DFT results

Pd7Se2 (palladium selenide) (P2_1/c, no. 14), compare: mixture by RPBE against the same mixture relaxed again → energy above the competing-phase mixture (RPBE) 15 meV atom⁻¹
LaMgGeSi (I4_1/amd, no. 141), compare: mixture by RPBE against the same mixture relaxed again → energy above the competing-phase mixture (RPBE) -25 meV atom⁻¹
Pr2CoAl4Si2 (I4/mmm), compare: mixture by RPBE against the same mixture relaxed again → energy above the competing-phase mixture (RPBE) 22 meV atom⁻¹
LaCoSb2 (lanthanum cobalt antimonide) (P4/nmm, no. 129), compare: mixture by RPBE against the same mixture relaxed again → energy above the competing-phase mixture (RPBE) 47 meV atom⁻¹
HfTa2N (hafnium tantalum nitride) (P4/nmm, no. 129), compare: mixture by RPBE against the same mixture relaxed again → energy above the competing-phase mixture (RPBE) 42 meV atom⁻¹
cobalt digermanide (CoGe2) (Cmce, no. 64), compare: mixture by RPBE against the same mixture relaxed again → energy above the competing-phase mixture (RPBE) 9 meV atom⁻¹
hexagonal Ni2In, compare: mixture by RPBE against the same mixture relaxed again → energy above the competing-phase mixture (RPBE) 112 meV atom⁻¹